Simulation summary

(101) surface of α-cristobalite SiO2 with a single-silanol density of 4.9 nm⁻², etch step (*O)2HfF2 + HF(g) → (*O)HfF3 + *OH (HF breaking the Hf-O back bond; once the site has reacted with 1 HF; Hf in place of the reacting Si atom; the site also has a dative bond to *OH), 1.63 nm² cell by HSE06-D3(BJ)//r2SCAN+rVV10 (remark: r2SCAN+rVV10 missed its lab check on barriers; the saddle covers only part of the step) => forward barrier from the adsorbed state 0.22 eV, saddle-point energy relative to the separated-reactant asymptote -0.36 eV, reverse barrier from an intermediate 0.31 eV, overall reaction barrier, taken as the greatest climb from any state to one after it 0.23 eV
amorphous form of InGaZnO4, O atom (bonded to 1 In, 1 Ga and 2 Zn; 2.78 Å from the defect) at an O vacancy holding one H (charge -1; as H on metal; the missing O was bonded to 2 In and 2 Zn; nearest metals Zn at 1.6 Å, Zn at 2.2 Å, In at 2.3 Å, In at 2.6 Å and Zn at 3.1 Å) by DFT-r2SCAN (remark: such values missed their lab check; a learned potential made the glass; it may ionize in a larger cell; metals trap two of the electrons, and in HSE06 such forms are almost never as stable as charge +1; includes a lasting rearrangement of the glass; the sign means little, as η is near 1) => ¹⁷O quadrupole coupling C_Q (eQV_zz/h) -2.71 MHz, asymmetry parameter η of the electric field gradient tensor 0.91
gaseous TaO2I, name: iododioxotantalum by binary-encounter-Bethe (BEB) theory on Hartree-Fock orbitals with an ωB97M-V threshold (remark: not checked against measurements; Hartree-Fock's electronic state may differ from DFT's) => Maxwellian-averaged ionization rate coefficient at an electron temperature of 2 eV 2.9e-16 m³/s, Maxwellian-averaged ionization rate coefficient at an electron temperature of 3 eV 2.5e-15 m³/s, Maxwellian-averaged ionization rate coefficient at an electron temperature of 5 eV 1.7e-14 m³/s, Maxwellian-averaged ionization rate coefficient at an electron temperature of 10 eV 8.3e-14 m³/s
the reaction cyclo[CH(SiCl2)CHCHCHCH]* → cyclo[CH(SiCl)CHCHCHCH]* + Cl* on Co/Si-terminated CoSi2(110) by rev-vdW-DF2 => r(Cl···Si) of the scissile bond in the transition structure 3.14 angstrom, ν_imag of the transition state (magnitude, slab frozen) 26 cm^-1, transition-state net Bader charge of the adsorbate -1.44 e, ZPE difference between transition state and initial state -0.02 eV
Si0.5Ge0.5(100)-(2×1):H surface (one H per dimer atom), reaction Si-H* + SiH3(NiPr2) → Si-SiH3* + HNiPr2 (ligand exchange on a hydrogen-ended surface), 1.22 nm² cell by ωB97M-V//r2SCAN+rVV10 (remark: not checked against measurements; a higher saddle may lie on the way; one random arrangement of the alloy) => Ea (relative to the adsorbed state) 1.05 eV, ΔETS with reactants at infinite separation as reference 0.47 eV, reverse barrier from an intermediate 0.92 eV, overall energy barrier including desorption (largest rise from any state to a later one) 1.05 eV
monoclinic HfO2 (P21/c), Ti_Hf center, charge -1, spin 1/2, about C1 symmetry, nucleus: Hf with 7 O at 2.07 to 2.26 Å, 3.42 Å from the atom with the most spin by DD-PBE0 on HSE06 geometries (remark: hardly checked against measurements for such a metal; the isotropic part lacks core polarization) => isotropic hyperfine coupling constant of ¹⁷⁷Hf 4.84 MHz, ¹⁷⁷Hf dipolar HFC A_dip (A∥ = A_iso + 2A_dip) -0.13 MHz
splitting of a free TaOI molecule into neutral TaI and O fragments by CCSD(T)//ωB97X-D3(BJ) (remark: not checked against measurements; a ground state's spin is unsure) => bond dissociation energy (BDE) at 0 K 8.42 eV
amorphous mixed oxide of indium, gallium and zinc in the atomic proportions 4:1:1, O vacancy (charge +1; the missing O was bonded to 1 In, 1 Ga and 2 Zn; nearest metals Ga at 1.7 Å, Zn at 2.3 Å, In at 2.4 Å, Zn at 2.5 Å and Zn at 3.3 Å) by DFT-r2SCAN (remark: not checked against measurements; a learned potential made the glass; it may ionize in a larger cell; this form is never the stable one in HSE06) => standard deviation of the full EPR spectrum due to In, Ga and H hyperfine splittings 70.6 mT, square root of the second central moment of the full EPR spectrum due to In, Ga and H hyperfine interactions without the nucleus contributing most 47.6 mT, fractional spin participation ratio in a supercell of approximately 170 atoms 0.054
bond scission in Si3H8* giving SiH3SiHSiH3* + H* on Si-terminated tetragonal MoSi2(112) after adsorption of an additional 16.9 Si atoms nm⁻², 1.24 nm² cell by RPBE//rev-vdW-DF2 (remark: the layer has a lower arrangement that the search missed; the surface itself rearranges; counts from the reactant's rearranged layer; it binds differently on the clean surface) => coverage-induced shift of the transition-state energy from its clean-surface value, both relative to the gas phase 0.26 eV
gaseous IrClBr⁻, triplet, anion of: bromochloroiridium by B2GP-PLYP-D3(BJ)//ωB97X-D3(BJ) (remark: the singlet is spin-contaminated, so the true gap is probably about twice this) => singlet–triplet electronic energy gap (ES − ET) 0.43 eV
the reaction Al(N(CH3)2)3Br* → Al(N(CH3)2)3* + Br* on Al-terminated Al3Ta(110) by harmonic transition-state theory on optB88-vdW//rev-vdW-DF2 (remark: the same calculation in rev-vdW-DF2 missed its lab check on barriers) => log10 k_fwd (s⁻¹) at 200 °C 6.7, log10 k_fwd (s⁻¹) at 300 °C 7.9, log10 k_fwd (s⁻¹) at 400 °C 8.8, log10 of the site-normalized backward rate constant in s⁻¹ at unit coverages, 300 °C 3.2
amorphous mixed oxide of indium, gallium and zinc in the atomic proportions 1:1:4, O atom (bonded to 4 Zn; 2.66 Å from the defect) at an O vacancy holding two H (charge 0; as two H on metals; the missing O was bonded to 2 Ga and 1 Zn; nearest metals Zn at 1.9 Å, Ga at 1.9 Å, Ga at 2.1 Å, Ga at 3.0 Å and Ga at 3.1 Å) by DFT-r2SCAN (remark: such values missed their lab check; a learned potential made the glass; includes a lasting rearrangement of the glass) => ¹⁷O quadrupole coupling C_Q (eQV_zz/h) 2.80 MHz, asymmetry parameter η of the electric field gradient tensor 0.57